Calculated properties

| compound | case | theory | remark | result |
|---|---|---|---|---|
| amorphous SiO2 surface with an OH density of 4.1 nm⁻² | reaction O-H* + Hf(MeCp)2Me2 → O-Hf(MeCp)2Me* + CH4 (Hf(MeCp)2Me2 = dimethylbis(methylcyclopentadienyl)hafnium) at a full inhibitor layer of bis(dimethylamino)dimethylsilane (bound by SiMe2(NMe2)2 + H* → SiC4H12N* + C2H7N; 2.1 per nm²), 1.45 nm² of surface per supercell | optB88-vdW//r2SCAN+rVV10 | not checked against measurements; one patch of a glass that a learned potential made; the slab has a lower form | transition-state energy (relative to the separated reactants) 0.48 eV; activation barrier (from the adsorbed state) 1.69 eV; shift of the transition-state energy by the inhibitor (inhibited less uninhibited surface, each at its best site) 1.26 eV; reaction energy (from the separated reactants to the adsorbed products) -1.19 eV; reaction energy (from the separated reactants to the separated products) -1.24 eV |
| clean W(110) surface | reaction MoO2(acac)2 → MoO2(acac)* + acac* (MoO2(acac)2 = bis(acetylacetonato)dioxomolybdenum), 1.48 nm² of surface per supercell | optB88-vdW//r2SCAN+rVV10 | r2SCAN+rVV10 missed its lab check on barriers; a higher saddle may lie on the way; other bonds change too | transition-state energy (relative to the separated reactants) -4.80 eV |
| amorphous Si3N4 film surface with NH2 and NH site densities of 4.3 and 4.3 nm⁻², respectively | reaction N-H* + Ru(C6H6)(chd) → N-Ru(C6H6)(chd·H)* (Ru(C6H6)(chd) = (benzene)(1,3-cyclohexadiene)ruthenium) at a full inhibitor layer of acetic acid (bound by AcOH + NH2* → C2H3O2* + NH3; 4.3 per nm²), 1.16 nm² of surface per supercell | r2SCAN+rVV10 | not checked against measurements; a spectator ligand has slipped on or left its metal; its edge-sharing tetrahedra may be unusually reactive; one patch of a glass that a learned potential made; the slab has a lower form | transition-state energy (relative to the separated reactants) 1.29 eV; activation barrier (from the adsorbed state) 2.09 eV; shift of the transition-state energy by the inhibitor (inhibited less uninhibited surface, each at its best site) 0.36 eV; reaction energy (from the separated reactants to the adsorbed products) 0.87 eV |
| clean Ru(0001) surface | reaction Ru(dmbd)(CO)3 → C9H9O3Ru* + H* (by C-H scission; Ru(dmbd)(CO)3 = tricarbonyl(2,3-dimethylbutadiene)ruthenium) at a full inhibitor layer of ethanol (bound by EtOH → C2H5O* + ½ H2; 5.7 per nm²), less one molecule per cell,, 1.57 nm² of surface per supercell | r2SCAN+rVV10 | not checked against measurements; an unconfirmed saddle; the inhibitors move aside, over an unknown barrier | transition-state energy (relative to the separated reactants) 0.80 eV; activation barrier (from the adsorbed state) 1.24 eV; shift of the transition-state energy by the inhibitor (inhibited less uninhibited surface, each at its best site) 4.65 eV |
| monoclinic ZrO2(-111), hydroxylated (4.5 bridging OH per nm²) | reaction O-H* + Hf(NMe2)4 → O-Hf(NMe2)3* + HNMe2 (Hf(NMe2)4 = tetrakis(dimethylamido)hafnium) at a full inhibitor layer of butanal (bound by butanal + H* → C4H9O*; 3.0 per nm²), less one molecule per cell,, 1.33 nm² of surface per supercell | optB88-vdW//r2SCAN+rVV10 | not checked against measurements; an unconfirmed saddle | transition-state energy (relative to the separated reactants) -1.49 eV; activation barrier (from the adsorbed state) 0.51 eV; shift of the transition-state energy by the inhibitor (inhibited less uninhibited surface, each at its best site) 0.73 eV |
| bare Cu(111) | reaction [C6H5S]* + Hf(NMe2)4 → NMe2* + [C6H5S]Hf(NMe2)3 (Hf(NMe2)4 = tetrakis(dimethylamido)hafnium) at a full inhibitor layer of benzenethiol (bound by PhSH → C6H5S* + ½ H2; 5.4 per nm²), 1.48 nm² cell | rev-vdW-DF2//r2SCAN+rVV10 | not checked against measurements; a lower path may exist; an inhibitor lifts off the surface, over an unknown barrier; from a constrained structure, not a true saddle | transition-state energy (relative to the separated reactants) 10.15 eV; activation barrier (from the adsorbed state) 10.75 eV |
| amorphous HfO2 with 6.7 OH per nm² | reaction O-H* + HfCpCl3 → O-HfCl3* + CpH (HfCpCl3 = trichloro(cyclopentadienyl)hafnium) at a full inhibitor layer of (dimethylamino)trimethylsilane (bound by SiMe3(NMe2) + H* → SiC3H9* + C2H7N; 2.5 per nm²), 1.19 nm² cell | optB88-vdW//r2SCAN+rVV10 | not checked against measurements; one patch of a glass that a learned potential made | transition-state energy (relative to the separated reactants) 0.80 eV; activation barrier (from the adsorbed state) 1.73 eV; shift of the transition-state energy by the inhibitor (inhibited less uninhibited surface, each at its best site) 1.97 eV; reaction energy (from the separated reactants to the adsorbed products) -0.45 eV; reaction energy (from the separated reactants to the separated products) -0.40 eV |
| amorphous Al2O3 with 7.2 OH per nm² | reaction O-[C3H9Si]* + Ru(EtCp)2 → O-Ru(EtCp)* + [C3H9Si]EtCp (Ru(EtCp)2 = bis(ethylcyclopentadienyl)ruthenium) at a full inhibitor layer of (dimethylamino)trimethylsilane (bound by SiMe3(NMe2) + H* → SiC3H9* + C2H7N; 2.7 per nm²), less one molecule per cell,, 1.11 nm² cell | rev-vdW-DF2//r2SCAN+rVV10 | not checked against measurements; one patch of a glass that a learned potential made; the slab has a lower form | transition-state energy (relative to the separated reactants) 2.73 eV; activation barrier (from the adsorbed state) 3.57 eV; reaction energy (from the separated reactants to the adsorbed products) 2.47 eV; reaction energy (from the separated reactants to the separated products) 3.31 eV |
| clean Mo(110) surface | reaction HfCl4 → HfCl3* + Cl* at a full inhibitor layer of pyridine (bound by pyridine → C5H4N* + ½ H2; 4.6 per nm²), less one molecule per cell,, 1.54 nm² of surface per supercell | optB88-vdW//r2SCAN+rVV10 | not checked against measurements; an unconfirmed saddle; the inhibitors move aside, over an unknown barrier | transition-state energy (relative to the separated reactants) -0.80 eV; activation barrier (from the adsorbed state) 0.54 eV; shift of the transition-state energy by the inhibitor (inhibited less uninhibited surface, each at its best site) 1.96 eV |
| TiN(111) with a full monolayer of O at the next-layer N lattice sites and 1/3 ML H bonded to O | reaction [C5H13O2Si]* + Ru(tmm)(CO)3 → [C5H13O2Si]Ru(tmm)(CO)2* + CO (Ru(tmm)(CO)3 = tricarbonyl(trimethylenemethane)ruthenium) at a full inhibitor layer of trimethoxy(propyl)silane (bound by Si(nPr)(OMe)3 + H* → SiC5H13O2* + CH4O; 1.8 per nm²), less one molecule per cell,, 1.62 nm² of surface per supercell | r2SCAN+rVV10 | not checked against measurements | transition-state energy (relative to the separated reactants) 1.08 eV; activation barrier (from the adsorbed state) 1.90 eV; reaction energy (from the separated reactants to the adsorbed products) 0.78 eV; reaction energy (from the separated reactants to the separated products) 1.11 eV |